LiFe2AgO6 in R32
functional: SCAN
magnetic moment: 0.60 μB/atom

Pb₂FeNbO₆ in Pmm2, spins antiparallel between neighbouring (100) planes
functional: LAK
magnetic moment: 0.00 μB/atom